Simulation summary

- monoclinic PdS$_{5}$SeTa$_{2}$ (Cm, monoclinic): rVV10 (remark: doubtful: it includes the strain energy of another functional's geometry) heat of formation -0.87 eV/atom